| Formula | Space group | Method | Bulk modulus K at the HSE06 level [GPa] | HSE06 shear modulus G [GPa] | Elastic modulus E at the HSE06 level [GPa] |
|---|---|---|---|---|---|
| ordered OsGa0.5Al1.5 | Amm2, orthorhombic | HSE06 hybrid DFT | 209 | 159 | 380 |